LiSr₂CuO₄ (P4/mmm)
functional: r²SCAN
ρ: 4.883 g/cc
average nearest-neighbor distance: 2.075 Å
lattice constant a: 5.541 Å
c-axis lattice parameter: 3.430 Å
Cu-site bond length averaged over the 4 nearest neighbours: 1.867 Å

Rb2AuI (Cmcm)
functional: HSE
remark: without LO-TO splitting
maximum zone-center phonon frequency (no LO-TO splitting): 93 cm⁻¹